intermetallic Ca3Sn4 [Immm] | r²SCAN | density 4.61 g/cm³
tantalum iron germanide (TaFeGe) [P-62m] | r²SCAN | energy of formation -0.3 eV/atom
Pd3As2S8 [P-3m1] | r2SCAN+rVV10 | bulk over shear modulus 1.86 | longitudinal sound speed 3.02 km/s | transverse sound speed 1.69 km/s | mean sound speed 1.88 km/s | Debye temperature 195 K | minimum lattice thermal conductivity 0.43 W/(m K)
rubidium lithium niobium oxide (RbLi6NbO6) [R-3m] | r²SCAN | energy of formation -2.3 eV/atom
TaNi2Te2S [P2_1/m] | r2SCAN+rVV10 (remark: metallic, and in good metals electrons carry most of the heat) | bulk over shear modulus 1.74 | longitudinal sound speed 3.05 km/s | transverse sound speed 1.74 km/s | mean sound speed 1.93 km/s | Debye temperature 208 K | minimum lattice thermal conductivity 0.47 W/(m K)
intermetallic CoIr7 [Fm-3m] | r²SCAN | absorption of a small sphere in water (400 to 700 nm) 7.8 μm²/μm³ | absorption of a small sphere in water (700 to 1350 nm) 2.1 μm²/μm³
intermetallic Co2PtAl3 [P4/mmm] | r²SCAN | net moment 0.0 μB/atom
intermetallic MnCuAuZn [F-43m] | r²SCAN | magnetisation 0.82 T | spin polarisation at Fermi level -23 %
LaMo2SbO9 [C2/c] | r²SCAN | elastic constant (C44) 26.9 GPa | elastic constant (C55) 19.7 GPa | elastic constant (C66) 18.6 GPa | elastic constant (C15) -3.8 GPa | elastic constant (C25) 0.7 GPa | elastic constant (C35) -2.2 GPa
HfTiMoRh [P4mm] | r²SCAN | shear modulus 57.8 GPa | Young's modulus 157 GPa | Poisson ratio 0.36 | density 10.8 g/cm³ | hydrostatic bulk modulus 186 GPa | universal anisotropy index 0.84
cerium silver chloride (CeAgCl5) [C2/c] | HSE06 | calculated least direct gap 2.13 eV | calculated band gap with spin-orbit coupling 1.95 eV | calculated least direct gap with spin-orbit coupling 1.97 eV
intermetallic HfFeRhIn [F-43m] | r²SCAN | energy of formation -0.4 eV/atom
Sb2AsP [Pm] | r2SCAN+rVV10 | energy of formation 0.0 eV/atom
MnAuBr6 [C2/m] | r2SCAN+U+rVV10 | sizes of spin moments (with spin-orbit coupling, Mn) 4.00 μB
CaMg8Cu4 [I4/mmm] | r²SCAN | bulk modulus 55 GPa
i-MAX Y2Mo4Al3C3 [C2/c] | r²SCAN | mean Bader basin volume (Y) 14.4 Å³ | mean Bader basin volume (Mo) 16.3 Å³ | mean Bader basin volume (Al) 17.8 Å³ | mean Bader basin volume (C) 11.0 Å³